Calculated properties

With RPBE//rev-vdW-DF2, we obtain for the elementary step cyclo[C(CHCH3)CHCHCHCH]* + O* -> cyclo[C(CHCH2)CHCHCHCH]* + OH* on the Rh(111) surface (remark: not checked against measurements) a ΔrE for separately adsorbed species of 0.34 eV.

With r2SCAN on r2SCAN+rVV10 geometries, we obtain for reacted W(CO)6 (split into C5O5W (on Ru) and CO (on Ru)) on (2×2)-O/Ru(0001) (0.25 ML, hcp hollow) (coverage 0.99 × 10¹⁴ cm⁻²) (remark: other products may be lower) a work function of the adsorbate-covered surface of 5.41 eV.

With HSE06 on r2SCAN geometries, we obtain for an O atom (bonded to 3 In; 2.94 Å from the defect) at an O vacancy (charge 0; the missing O was bonded to 2 In and 1 Ga; nearest metals Ga at 1.7 Å, In at 1.9 Å, In at 2.0 Å, Ga at 3.7 Å and In at 3.7 Å) in amorphous indium-gallium oxide (1:1 In:Ga) (remark: such values missed their lab check; a learned potential made the glass; the structure isn't a minimum in HSE06) a nuclear quadrupole coupling constant C_Q of ¹⁷O of 4.50 MHz.

Calculations on the ligand transfer F* + BBr3 → Br* + BFBr2, which hands Br to a top Hf atom (originally bonded to 5 F and 3 O) on fluorinated (-111)-oriented slab of monoclinic HfO2 with 18.3 × 10¹⁴ fluorine atoms per cm² (lateral cell area of 1.31 nm²) with RPBE//r2SCAN+rVV10 (remark: not checked against measurements; the starting site has a lower form; the surface is metastable, as it has a lower form) yield an energy of adsorption before the reaction step (negative if bound) of 0.30 eV and an overall reaction energy for the lowest-energy surface structure found, separated reactants to separated products of 0.03 eV.

With optB88-vdW//r2SCAN+rVV10, we obtain for the reaction MoCl5 → MoCl5* (between the inhibitors) at a full inhibitor layer of hexanethiol (bound by HexSH → C6H13S* + ½ H2; 6.1 per nm²), less one molecule per cell, on bare W(110) (1.48 nm² cell) (remark: not checked against measurements; the adsorbed precursor is ionized, so this holds only at about one per cell; the inhibitors move aside, over an unknown barrier; the reference layer relaxed to a lower form; the top may be a constrained point on the way into the layer) an activation barrier relative to the adsorbed state of 1.36 eV.

With PBE0-D3(BJ)/SMD//B3LYP-D4, we obtain for Si–O bond scission in Si(OH)3-OSiH3, a molecular model of SiO2, via acidic hydrolysis with H3O⁺ in water (plus 2 explicit H2O, etchant conc. 1 M, proceeding associatively) (remark: this method missed its lab check; probably too high, as the hydronium must stay beside the bond) an activation free energy at 25 °C (largest rise from the reactants or any earlier minimum) of 82.0 kJ mol⁻¹ and a common logarithm of the transition-state theory (TST) rate per bond per second in 1 molar etchant at 25 °C of -1.6.

Calculations on an O atom (neighbours Zn at 1.96 Å (which has 4 O), Zn at 2.01 Å (4 O), Zn at 2.06 Å (4 O), Zn at 2.08 Å (4 O); 2.47 Å from the defect) with the most spin in its sphere at interstitial H (charge 0; as H on metal; nearest metals Zn at 1.7 Å, Zn at 1.8 Å, Zn at 3.0 Å, Zn at 3.2 Å and Zn at 3.3 Å) in amorphous gallium-zinc oxide (1:5 Ga:Zn) with HSE06 on r2SCAN geometries (remark: a learned potential made the glass; this form is never the stable one in HSE06) yield an atomic s spin population ρs in the PAW sphere of 0.006 electrons and a p contribution to the atom's net spin in its projector augmented-wave (PAW) sphere of 0.194 electrons.

With r2SCAN+rVV10, we obtain for one Rh atom on free-standing pristine monolayer h-BN, at 4% biaxial tension (at the transition state for passing through) a sheet distortion energy (E_dist) of 9.75 eV.

Calculations on the second transition state in the aqueous cleavage of the Si-C bond of Si(OH)3-CH2SiH3 (a cluster model of SiC or SiCO) by HF2⁻ (1 further explicit water, etchant at 1 mol/L, associative path; at this point: Si-C breaks and H transfer) with B3LYP-D4/C-PCM yield a length of the Si–C bond to the leaving group of 2.583 Å and an imaginary frequency (absolute value) of 545 1/cm.

Calculations on Ru at the Al position (Ru(Al)) in AlN (aluminum nitride) (charge +1, atom: N with 3 Al at 1.91 to 1.92 Å and 1 Ru at 1.95 Å, 1.9 Å from the defect) with r2SCAN ΔSCF (remark: such values missed their lab check) yield a ΔBE(N 1s) vs. defect-free bulk of 0.99 eV, a N 1s BE shift due to initial-state effects, relative to the perfect lattice of 1.55 eV and a final-state contribution to the N 1s core-level shift relative to the perfect crystal of -0.56 eV.

Calculations on nickel (100) surface, bare before adsorption, with 25.0 × 10¹⁴ H atoms/cm² adsorbed (lateral cell area of 0.96 nm²) with rev-vdW-DF2//r2SCAN+rVV10 (remark: a rebuilt layer, which a real surface needn't reach; its electronic state is in doubt; r2SCAN+rVV10 missed its lab check on level shifts) yield a work function of 5.33 eV and a ΔWF vs. unmodified surface of 0.13 eV.

With harmonic transition-state theory on rev-vdW-DF2, we obtain for the reaction of adsorbed HI with adsorbed O to give adsorbed OH and adsorbed I on the Si-terminated (10-12) surface of NbSi2 (remark: this method missed its lab check on barriers; the surface itself rearranges) a log10 of the forward rate constant in site⁻¹ s⁻¹ at 200 °C and unit coverages of 12.0, a log10 of the forward rate constant in site⁻¹ s⁻¹ at 300 °C and unit coverages of 12.0, a log10 of the forward rate constant in site⁻¹ s⁻¹ at 400 °C and unit coverages of 12.1 and a log10 of the reverse reaction rate per site in s⁻¹ at unit coverages and 300 °C of 3.8.

With r2SCAN ΔSCF, we obtain for an O atom (of a hydroxyl; neighbours Zn at 1.95 Å (which has 4 O), Zn at 2.17 Å (4 O), In at 2.27 Å (6 O); H at 0.972 Å; 0.97 Å from the defect) at interstitial H (charge -1; as a hydroxyl; nearest metals Zn at 2.3 Å, In at 2.4 Å, Zn at 2.4 Å, Zn at 2.5 Å and Zn at 2.8 Å) in amorphous InGaZnO4 (remark: a learned potential made the glass; it may ionize in a larger cell; metals trap two of the electrons, and in HSE06 such forms are almost never as stable as charge +1; includes a lasting rearrangement of the glass; without the cell's charged background, about 0.2 eV higher per unit of positive charge) an O 1s BE shift vs. mean O BE of the defect-free film of 1.67 eV.

With ωB97M-V//r2SCAN+rVV10, we obtain for the etch reaction CuI(s) + TMEDA(g) → CuI(TMEDA)(g) (TMEDA = tetramethylethylenediamine) of CuI (bulk) (F-43m) (remark: only r2SCAN+rVV10 has a lab check's verdict) a ΔE_overall per atom removed of 0.41 eV.

Calculations on an isolated pair of neutral B and Ni atoms (lowest electronic state found, relative to the separate atoms) with scalar-relativistic ωB97M-V (remark: not checked against measurements) yield an interatomic potential energy U(r) at r = 1.4 Å of -1.542 eV.

With r2SCAN+rVV10, we obtain for a surface O atom (bonded to H and Zr, and to Hf of the adsorbate; 0.9 Å above the adsorbate-free surface's top heavy atom) beside intact adsorbed HfCl4 on hydroxylated (-111) surface of monoclinic ZrO2 with 4.5 bridging OH groups per nm² (coverage 0.75 × 10¹⁴ cm⁻²) (remark: a bond of the surface opens) a length of the O–H bond of 0.96 Å, a length of the O–Zr bond of 2.17 Å and an O(surface)-Hf(adsorbate) bond distance of 2.10 Å.

With transition-state theory on optB88-vdW//r2SCAN+rVV10, we obtain for benzotriazole adsorbed on amorphous Al2O3 with 7.2 OH per nm² (1.11 nm² cell, gas at 10 Pa) (remark: not checked against measurements; includes a surface proton's move; one patch of a glass that a learned potential made; the slab has a lower form) a log10 of the equilibrium site occupancy (fraction of sites) by the intact molecule at 250 °C, neglecting reactions of -0.5.

Calculations on cyclo[C(CHCH3)CHCHCHCH] adsorbed on Ir(111) with rev-vdW-DF2 yield a minimum adsorbate–surface C–Ir distance of 2.13 Å and a maximum C–C bond distance in the adsorbate of 1.52 Å.

With ωB97M-V/SMD//B3LYP-D4 with no outer waters, we obtain for aqueous [WO3(C6H4O2)(H2O)]²⁻ (distorted octahedral, singlet, ligand bound by 2 phenolic O; ligand, in any protonation state: catecholate) an IAO-derived charge on the tungsten atom of 1.97 e, an intrinsic atomic orbital charge on the catecholate ligand of -1.32 e, a mean q_IAO per oxo ligand of -0.91 e, a net charge of the inner-sphere water molecule in the intrinsic atomic orbital basis of 0.08 e and a partial charge on the most positive H atom from intrinsic atomic orbital analysis of 0.418 e.

Calculations on aqueous Si–N bond cleavage by HF and H3O⁺ at a SiH-NH corner site of the Si4(NH)6 cage model of silicon nitride (other corners H-terminated) (3 more waters included explicitly, 1 mol dm⁻³ etchant with its components already associated, proceeds associatively) with ωB97M-V/SMD//B3LYP-D4 (remark: this method missed its lab check; in ωB97M-V/SMD the path only runs downhill; the change with temperature is unreliable; ωB97M-V's Si-N barriers are far below those from measured etch rates) yield an activation free energy at 80 °C (largest rise from the reactants or any earlier minimum) of 0.0 kJ mol⁻¹ and a log10 of the pseudo-first-order Eyring rate constant per bond in s⁻¹ at 80 °C and 1 mol/L preassociated etchant of 12.9.

Calculations on antipolar orthorhombic (Pbca) HfO2 co-doped with 6.25 cat.% Gd and 6.25 cat.% Ta (relaxed lattice parameters and positions (zero stress), one Hf28Gd2Ta2O64 SQS, no configurational averaging) with r2SCAN (remark: not checked against measurements) yield a shortest cell edge in the pseudocubic setting of 5.025 Å, a second-longest pseudocubic lattice parameter of 5.080 Å and a length of the longest pseudocubic cell edge of 5.240 Å.

With PBEsol ΔSCF on HSE06 geometries, we obtain for a Si atom (bonded to 3 Si at 2.35 to 2.50 Å; 2.1 Å from the defect's centre; 3.7 Å into the Si from the interface) at a Si vacancy (charge 0; 4.8 Å into the Si from the interface) in a stack of SiO2/Si(001) stack (structure 3) (remark: atoms' shifts narrowly missed their lab check; one small model of the interface; the frozen core made Si's shifts 12% too large in test molecules) an EB(Si 2p, with defect) − EB(Si 2p, same atom without defect) of 0.10 eV, a Si 2p initial-state shift referenced to the same atom without the defect of 0.51 eV and a core-hole screening contribution to the Si 2p shift with respect to the same atom in the absence of the defect of -0.41 eV.

Calculations on an In atom (neighbours O at 2.07, 2.08, 2.28 and 2.40 Å; H at 1.81 Å; nearest metal Ga at 3.05 Å; 1.81 Å from the defect) at an O vacancy holding one H (charge +1; as H on metal; the missing O was bonded to 3 In and 1 Ga; nearest metals In at 1.9 Å, In at 2.5 Å, In at 2.6 Å, Ga at 2.7 Å and Zn at 3.0 Å) in amorphous 1:2:1 indium-gallium-zinc oxide with LAK on r2SCAN geometries (remark: such values missed their lab check, which had only other elements; a learned potential made the glass; includes a lasting rearrangement of the glass) yield a ¹¹⁵In NQCC (C_Q) of 244 MHz and an EFG asymmetry parameter η of 0.20.

Calculations on the gas-phase dissociative ionization e⁻ + AlCl(SMe) → Al(SMe)⁺ + Cl + 2 e⁻ with r2SCAN-D4//ωB97X-D3(BJ) (remark: not checked against measurements) yield a thermodynamic threshold (T = 0 K) of 11.66 eV.

With HSE06 on r2SCAN geometries, we obtain for an H atom (neighbours In at 1.77 Å (which has 4 O), In at 2.34 Å (5 O), In at 2.35 Å (5 O); nearest O at 2.43 and 2.68 Å) at an O vacancy holding one H (charge +1; as H on metal; the missing O was bonded to 4 In; nearest metals In at 2.0 Å, In at 2.3 Å, In at 2.4 Å, In at 2.4 Å and In at 3.4 Å) in amorphous 3:1:2 indium-gallium-zinc oxide (remark: such values missed their lab check, which had only other elements; a learned potential made the glass; the structure isn't a minimum in HSE06; includes a lasting rearrangement of the glass) a ²H quadrupole coupling C_Q (eQV_zz/h) of 0.050 MHz and an EFG asymmetry parameter η of 0.11.

Calculations on antipolar orthorhombic Hf0.5Zr0.5O2 (Pbca) with 3.12 cat.% La, 3.12 cat.% Sc and charge-compensating oxygen vacancies (1.56% of O sites) (relaxed lattice parameters and positions (zero stress), one Hf15Zr15LaScO63 SQS, no configurational averaging) with LDA (remark: not checked against measurements) yield a ΔE relative to the polar Pca2_1 phase of -14.1 meV per formula unit.

Calculations on Sr2N (strontium subnitride) (R-3m) (r²SCAN geometry) with r2SCAN+SOC + Boltzmann transport with a constant mean free path (remark: the same calculation in r2SCAN missed its lab check; without dispersion, so weakly bound layers or chains may lie too far apart; so anisotropic that a polycrystal's value can lie far from the mean) yield an apparent Hall density at T = 295 K based on the magnitude of the average RH of 1.58 ×10²² cm⁻³ and a Hall mobility at 295 K divided by the mean free path in nm of 1.06 cm² V⁻¹ s⁻¹.

With HSE06 on r2SCAN geometries, we obtain for an O atom (bonded to 1 In and 3 Zn at 1.87 to 2.17 Å) in amorphous 2:1:2 indium-gallium-zinc oxide (defect-free, melt-quenched sample 2) (remark: such values missed their lab check; a learned potential made the glass) a nuclear quadrupole coupling constant C_Q of ¹⁷O of 1.80 MHz.

With r2SCAN, we obtain for Zn0.67Mg0.33O in the NaCl (B1) structure with 4.17% yttrium on the metal sites and compensating metal vacancies on 2.08% of them (relaxed lattice parameters and positions (zero stress), one Zn29Mg16Y2O48 SQS, no configurational averaging) (remark: the same calculation in HSE06 missed its lab check) a computed bandgap (counting any defect levels) of 2.33 eV.

Calculations on the reaction SiHF3* → SiF3* + H* on Mo(110) with r2SCAN+rVV10//rev-vdW-DF2 (remark: not checked against measurements) yield a ΔrE for separately adsorbed species of -1.79 eV.

With harmonic transition-state theory on RPBE//rev-vdW-DF2, we obtain for the elementary step MoI4* + SiI3* → MoI3* + SiI4* on Si-terminated Mo5Si3(110) (remark: close to its periodic image, so may depend on the cell's size; the saddle is only one stage's, and another may be higher; DFT didn't follow the whole path) a log10 of the forward rate constant in site⁻¹ s⁻¹ at 200 °C and unit coverages of -3.9, a log10 of the forward rate constant in site⁻¹ s⁻¹ at 300 °C and unit coverages of -1.0, a log10 of the forward rate constant in site⁻¹ s⁻¹ at 400 °C and unit coverages of 1.1 and a log10 of the reverse reaction rate per site in s⁻¹ at unit coverages and 300 °C of -14.7.

With r2SCAN, we obtain for wurtzite AlN with Mg on 4.17% of the cation sites and Sn on 4.17% of the cation sites (stress-free, one quasi-random Al44Mg2Sn2N48 cell, single domain) (remark: not checked against measurements) an elastic constant C11 of 387 GPa, an elastic constant C12 of 134 GPa, an elastic constant C13 of 104 GPa, an elastic constant C33 of 364 GPa and an elastic constant C44 of 116 GPa.